Calculated properties

formula  space group  case  theory  remark  result
hydroxylated anatase TiO2(001), with 4.7 terminal OH per nm²  -  surface O atom (bonded to 2 Ti, and to Si of the adsorbate; 0.7 Å below the adsorbate-free surface's top heavy atom) beside intact adsorbed SiHCl3, coverage 0.78 per nm²  r2SCAN ΔSCF on r2SCAN+rVV10 geometries  its lab check passed, but had no case like this; the real surface's full reconstruction is left out  E_B(O 1s) (adsorbate-free surface E_vac = 0, calibrated to one experimental line) 536.84 eV; oxygen 1s core-electron binding energy shift (ΔCEBE) from the same level in the substrate 1.18 eV; initial-state component of the O 1s binding energy shift with respect to the substrate line 0.37 eV; final-state term of ΔE_B(O 1s) relative to the substrate peak 0.81 eV
the aqueous cleavage of the Ga-N bond of GaF2(H2O)-NHGa(OH)2(H2O) (a cluster model of GaN) by H3PO4  -  3 further explicit waters, etchant at 1 mol/L, a path on which the metal first binds the new group  ωB97M-V/SMD//B3LYP-D4  this method missed its lab check; the metal has fewer neighbors than in many solids, so may react far more easily than its film; the metal may hold too few waters; ωB97M-V's barriers on metals are below measured ones; forms with a further bridge, which can be much lower, were left out  Gibbs free energy barrier at 25 °C (largest rise from the reactants or any preceding minimum) 70.4 kJ mol⁻¹; log10 of the reaction rate per bond in 1/s from the Eyring equation at 25 °C with 1 M etchant 0.5
reaction Al(EtCp)(CH3)* → Al(CH3)* + (EtCp)* on Al-terminated Ni2Al3(10-11)  -  -  harmonic transition-state theory on rev-vdW-DF2  this method missed its lab check on barriers  log10 k_b (s⁻¹ per site, unit coverages) at 300 °C 3.3
N2 O1 Si2  Cmc2_1, #36  Bi atom occupying a Si lattice site, charge -2, spin 1/2, about C1 symmetry, nucleus: N with 2 Si at 1.67 to 1.68 Å and 1 Bi at 2.24 Å, 2.24 Å from the atom with the most spin  HSE06  this charge is never the stable one  ¹⁴N A-tensor eigenvalue of smallest magnitude 6.33 MHz; principal component of A(¹⁴N) with the second-largest magnitude 7.00 MHz; largest-magnitude principal value of the ¹⁴N hyperfine tensor 11.7 MHz; part of the ¹⁴N hyperfine constant a_iso due to core-electron spin polarization -1.03 MHz
amorphous In-Zn oxide (In:Zn = 2:1)  -  O atom (bonded to 2 In and 1 Zn; 3.54 Å from the defect) at interstitial H (charge -1; as a hydroxyl; nearest metals Zn at 2.4 Å, In at 2.8 Å, In at 2.9 Å, In at 3.0 Å and In at 3.1 Å)  HSE06 on r2SCAN geometries  such values missed their lab check; a learned potential made the glass; metals trap two of the electrons, and in HSE06 such forms are almost never as stable as charge +1  ¹⁷O NMR quadrupolar coupling parameter C_Q -3.51 MHz
SiHCl3* dissociation into SiHCl2* and Cl* on Si-terminated Mo3Si(110) with 7.4 preadsorbed Br atoms per nm²  -  simulation cell of 1.35 nm² in the surface plane  r2SCAN+rVV10//rev-vdW-DF2  the same calculation in rev-vdW-DF2 missed its lab check on clean surfaces' barriers; the barrier may be too high, as the path starts above the reactants' lowest state; the layer rearranges into a higher form than its reference, and a lower one may exist; a lower path may have been missed  E_a from the adsorbed reactant 2.45 eV; transition-state energy referenced to the vapour-phase reactant 2.10 eV
N1 Nb2  P-31m, #162  interstitial Os atom  optB86b-vdW on r2SCAN geometries  not checked against measurements  solution energy of Os relative to bulk Os 5.19 eV
Cu3 Sn1  Pmmn, #59  Strukturbericht D0_a, b < c < a setting, shearing along [100] on (010), other stresses held at zero  RPBE  the same calculation in r2SCAN missed its lab check  ideal shear strength (ISS) taken as the first peak in true stress 4.43 GPa
O vacancy near the interface of m-ZrO2(001) on a-SiO2  -  interface 2 + 1.8 Å into m-ZrO2, 3 zirconium neighbours  HSE06  one site in one model; one charge is only metastable; this method missed its lab check  defect level (-1/-2) above E_V of a-SiO2 5.94 eV; E_CBM(a-SiO2) − ε(-1/-2) 1.54 eV
isolated W adatom on Cu(111) with 25% Sn in the top layer  -  -  transition-state theory on PBEsol with r2SCAN+rVV10's prefactor  not checked against measurements; the adatom is metastable, as it's lower once it enters or rearranges the surface; functionals disagree on its spin; the added element's arrangement is assumed; the prefactor is assumed, and may be tenfold off  atomic exchange rate per path, adatom with surface atom, at 25 °C 1.6e-05 s⁻¹; atomic exchange rate per path, adatom with surface atom, at 100 °C 0.044 s⁻¹; atomic exchange rate per path, adatom with surface atom, at 250 °C 380 s⁻¹; atomic exchange rate per path, adatom with surface atom, at 400 °C 58000 s⁻¹
Ru substituting for Ti at the coincidence interface of C54 TiSi2(001) with Ti-terminated TiN(111)  -  one solute atom per 1.38 nm², matched at 7:19 surface cells, rotated by 4.2°, TiN strained by -3.1% and -3.6%, with a the shortest axis and c the longest  PBEsol  the same calculation in r2SCAN missed its lab check; an idealized interface, with no sites tried inside the TiN; the host has moments that may be an artifact; the interface was relaxed in a higher electronic state; the conductor would break within itself first  solute-induced change in the work of separation per solute atom in the Rice-Wang model, solute on the TiN side after fracture (negative = embrittling) 2.33 eV
GaAlAs2 in the P-4m2 structure with 12.5% Cd occupancy of the Al sublattice (1.4×10²¹ cm⁻³)  -  ordered alloy supercell, periodic charge-neutral doping, pristine r2SCAN lattice constants, SOC not included  r2SCAN  not checked against measurements  cell volume times rms matrix element of the dopant potential between valence states separated by 0.78 Å⁻¹ and lying 0.23 eV from the band edge 110 eV Å³